Calculated properties

SCAN+rVV10 run on cubic vanadium(IV) oxide (#225) finished: formation energy = -2.43 eV per atom [experiment: VO2 (P21/c): formation enthalpy = -172 kcal/mol (298 K)]
AM05 run on tetragonal Sc₄Nb₄SnGe₃ (#107) finished: density of states within about 0.4 eV of the Fermi level = 0.781 states/eV per atom
DFT (r2SCAN) run on triclinic CdIn₂TeSSe₂ (#1) finished: static dielectric constant = 10.2
DFT (PBEsol) run on monoclinic Al₄N₃P (#8) finished: bulk modulus = 151 GPa
HISS run on tetragonal HfGa₂Al₃ (#115) finished: calculated band gap = 0.00 eV
BEEF-vdW run on hexagonal Cu₃Al₅ (#187) finished: density of states within about 0.2 eV of the Fermi level = 0.294 states/eV per atom
PBE0 run on rhombohedral CdInPS (#160) finished: calculated band gap = 2.10 eV
DFT (r2SCAN) run on MgCd2ZnS4 (Pm) finished: volume = 23.1 Å³ per atom
MS2 run on tetragonal YAu₅ (#123) finished: volume = 18.8 Å³ per atom
DFT (PBEsol) run on MgO2 (Pa-3), -1% biaxial strain in the (001) plane (remark: without LO-TO splitting) finished: highest zone-center phonon frequency = 913 cm⁻¹
DFT (PBEsol) run on monoclinic Ca₄SnGeP₄ (#8) finished: highest zone-centre vibration of the computed cell = 315.3 cm⁻¹
PBEsol+U run on orthorhombic CdBe₂S₂Se (#44) finished: volume = 17.9 Å³ per atom